Sn2Ge2SeTe3 (Pm) (uniaxial strain ∥ [010]: +0.8%) was studied in r2SCAN+rVV10, where its strain energy equals 0.240 meV atom⁻¹ and its uniaxial stress (tension positive) equals 0.339 GPa.
PbSn2Se3 (Immm) (+2.25% biaxial strain in the (001) plane) was studied in PBEsol, where its strain energy equals 8.426 meV atom⁻¹ and its average of the two in-plane principal stresses (tension taken as positive) equals 2.149 GPa.